Calculated properties

With r2SCAN meta-GGA, we obtain for Ca12MgZn5 (space group Immm) a field gradient Vzz (Mg) of 0.33 ×10²¹ V/m², a field gradient's asymmetry (Mg) of 0.75, a quadrupole coupling size (Mg) of 1.61 MHz and a highest NQR line (Mg) of 0.443 MHz.
With r2SCAN meta-GGA, we obtain for Ba(O2)3 (space group C2/c) a field gradient Vzz (Ba) of -11.6 ×10²¹ V/m², a field gradient's asymmetry (Ba) of 0.40, a quadrupole coupling size (Ba) of 66.4 MHz and a highest NQR line (Ba) of 34.1 MHz.
With r2SCAN meta-GGA, we obtain for Ti4Ge2CN (space group P-3m1) a field gradient Vzz (Ge) of -20.4 ×10²¹ V/m², a field gradient's asymmetry (Ge) of 0.00, a quadrupole coupling size (Ge) of 96.6 MHz, a highest NQR line (Ge) of 16.1 MHz, a field gradient Vzz (C) of 0.17 ×10²¹ V/m² and a field gradient's asymmetry (C) of 0.00.
With r2SCAN meta-GGA, we obtain for SrCaO2 (space group I41/amd) a field gradient Vzz (Sr) of 3.82 ×10²¹ V/m², a field gradient's asymmetry (Sr) of 0.00, a quadrupole coupling size (Sr) of 28.2 MHz, a highest NQR line (Sr) of 4.70 MHz, a field gradient Vzz (Ca) of -2.56 ×10²¹ V/m² and a field gradient's asymmetry (Ca) of 0.00.
With r2SCAN meta-GGA, we obtain for smithsonite (ZnCO3) (space group R-3c) a field gradient Vzz (Zn) of -1.37 ×10²¹ V/m², a field gradient's asymmetry (Zn) of 0.00, a quadrupole coupling size (Zn) of 4.05 MHz, a highest NQR line (Zn) of 1.21 MHz, a field gradient Vzz (C) of 2.92 ×10²¹ V/m² and a field gradient's asymmetry (C) of 0.00.
Calculations on BaAg2SnSe4 (space group I222) with r2SCAN+rVV10 yield a field gradient Vzz (Sn) of -0.85 ×10²¹ V/m², a field gradient's asymmetry (Sn) of 0.83, a field gradient Vzz (Se) of 26.3 ×10²¹ V/m² and a field gradient's asymmetry (Se) of 0.75.
Calculations on LaCoGa3 (space group I4mm) with r2SCAN meta-GGA yield a field gradient Vzz (La) of 7.86 ×10²¹ V/m², a field gradient's asymmetry (La) of 0.01, a quadrupole coupling size (La) of 39.1 MHz, a highest NQR line (La) of 8.39 MHz, a field gradient Vzz (Co) of 2.21 ×10²¹ V/m² and a field gradient's asymmetry (Co) of 0.22.
With r2SCAN meta-GGA, we obtain for V5Ge2B (space group I4/mcm) a field gradient Vzz (Ge) of 7.61 ×10²¹ V/m², a field gradient's asymmetry (Ge) of 0.10, a quadrupole coupling size (Ge) of 36.1 MHz, a highest NQR line (Ge) of 6.01 MHz, a field gradient Vzz (B) of 1.15 ×10²¹ V/m² and a field gradient's asymmetry (B) of 0.00.
With r2SCAN meta-GGA, we obtain for Ga2SiO4F2 (space group Pnma) a field gradient Vzz (Ga) of -0.96 ×10²¹ V/m², a field gradient's asymmetry (Ga) of 0.66, a quadrupole coupling size (Ga) of 3.98 MHz, a highest NQR line (Ga) of 2.13 MHz, a field gradient Vzz (Si) of 0.62 ×10²¹ V/m² and a field gradient's asymmetry (Si) of 0.46.
With r2SCAN meta-GGA, we obtain for Ca8Pt2Ga (space group C2/m) a field gradient Vzz (Ga) of 0.99 ×10²¹ V/m², a field gradient's asymmetry (Ga) of 0.71, a quadrupole coupling size (Ga) of 4.10 MHz and a highest NQR line (Ga) of 2.22 MHz.
Calculations on LaNi2Rh3 (space group P6/mmm) with r2SCAN meta-GGA yield a field gradient Vzz (La) of 7.29 ×10²¹ V/m², a field gradient's asymmetry (La) of 0.00, a quadrupole coupling size (La) of 36.3 MHz, a highest NQR line (La) of 7.78 MHz, a field gradient Vzz (Ni) of 1.22 ×10²¹ V/m² and a field gradient's asymmetry (Ni) of 0.00.
Calculations on Ca2Fe2Co3C4 (space group Fmmm) with r2SCAN meta-GGA yield a field gradient Vzz (Ca) of -2.76 ×10²¹ V/m², a field gradient's asymmetry (Ca) of 0.55, a quadrupole coupling size (Ca) of 2.73 MHz, a highest NQR line (Ca) of 0.566 MHz, a field gradient Vzz (Fe) of -0.75 ×10²¹ V/m² and a field gradient's asymmetry (Fe) of 0.31.
With r2SCAN meta-GGA, we obtain for MgTi4(PO4)6 (space group R-3) a field gradient Vzz (Mg) of -1.19 ×10²¹ V/m², a field gradient's asymmetry (Mg) of 0.00, a quadrupole coupling size (Mg) of 5.71 MHz, a highest NQR line (Mg) of 1.71 MHz, a field gradient Vzz (P) of -1.70 ×10²¹ V/m² and a field gradient's asymmetry (P) of 0.91.
With r2SCAN+rVV10, we obtain for Na2MnCrTe4 (space group P2/m) a field gradient Vzz (Mn) of 0.51 ×10²¹ V/m², a field gradient's asymmetry (Mn) of 0.17, a quadrupole coupling size (Mn) of 4.03 MHz, a highest NQR line (Mn) of 1.20 MHz, a field gradient Vzz (Cr) of 0.67 ×10²¹ V/m² and a field gradient's asymmetry (Cr) of 0.28.
Calculations on CaAuZn5 (space group Pnma) with r2SCAN meta-GGA yield a field gradient Vzz (Ca) of -0.75 ×10²¹ V/m², a field gradient's asymmetry (Ca) of 0.75, a quadrupole coupling size (Ca) of 0.738 MHz and a highest NQR line (Ca) of 0.149 MHz.
Calculations on Rh4GeAs3 (space group Pm) with r2SCAN meta-GGA yield a field gradient Vzz (Ge) of 9.10 ×10²¹ V/m², a field gradient's asymmetry (Ge) of 0.80, a quadrupole coupling size (Ge) of 43.1 MHz and a highest NQR line (Ge) of 6.80 MHz.
Calculations on Cs2InAcBr6 (space group P21/c) with r2SCAN+rVV10 yield a field gradient Vzz (Cs) of -2.28 ×10²¹ V/m², a field gradient's asymmetry (Cs) of 0.59, a quadrupole coupling size (Cs) of 0.189 MHz, a highest NQR line (Cs) of 0.039 MHz, a field gradient Vzz (In) of 1.78 ×10²¹ V/m² and a field gradient's asymmetry (In) of 0.14.
Calculations on ZrFe2SiC (space group Cmcm) with r2SCAN meta-GGA yield a field gradient Vzz (Si) of 2.27 ×10²¹ V/m², a field gradient's asymmetry (Si) of 0.39, a field gradient Vzz (C) of -2.20 ×10²¹ V/m² and a field gradient's asymmetry (C) of 0.41.
With r2SCAN meta-GGA, we obtain for RbLaMo2O8 (space group P4/nnc) a field gradient Vzz (O) of 2.36 ×10²¹ V/m², a field gradient's asymmetry (O) of 0.75, a quadrupole coupling size (O) of 1.46 MHz and a highest NQR line (O) of 0.403 MHz.
With r2SCAN meta-GGA, we obtain for Ta2WMn (space group Pmma) a field gradient Vzz (W) of -3.87 ×10²¹ V/m², a field gradient's asymmetry (W) of 0.57, a field gradient Vzz (Mn) of 1.33 ×10²¹ V/m², a field gradient's asymmetry (Mn) of 0.55, a quadrupole coupling size (Mn) of 10.6 MHz and a highest NQR line (Mn) of 3.04 MHz.
With r2SCAN meta-GGA, we obtain for BaSrRhO3 (space group C2/m) a field gradient Vzz (Ba) of -7.44 ×10²¹ V/m², a field gradient's asymmetry (Ba) of 0.03, a quadrupole coupling size (Ba) of 42.5 MHz, a highest NQR line (Ba) of 21.2 MHz, a field gradient Vzz (Sr) of 1.31 ×10²¹ V/m² and a field gradient's asymmetry (Sr) of 0.74.
With r2SCAN+rVV10, we obtain for C10H10BrF6N2P (space group P21/c) a field gradient Vzz (P) of 0.50 ×10²¹ V/m², a field gradient's asymmetry (P) of 0.18, a field gradient Vzz (N) of -2.65 ×10²¹ V/m², a field gradient's asymmetry (N) of 0.10, a quadrupole coupling size (N) of 1.31 MHz and a highest NQR line (N) of 1.02 MHz.
With r2SCAN meta-GGA, we obtain for TlHgAs3S6 (space group P21/c) a field gradient Vzz (Tl) of 9.32 ×10²¹ V/m² and a field gradient's asymmetry (Tl) of 0.78.
With r2SCAN meta-GGA, we obtain for Pd2Pt3Sn2 (space group C2/m) a field gradient Vzz (Pd) of 5.02 ×10²¹ V/m², a field gradient's asymmetry (Pd) of 0.17, a quadrupole coupling size (Pd) of 80.1 MHz, a highest NQR line (Pd) of 23.9 MHz, a field gradient Vzz (Sn) of -8.00 ×10²¹ V/m² and a field gradient's asymmetry (Sn) of 0.14.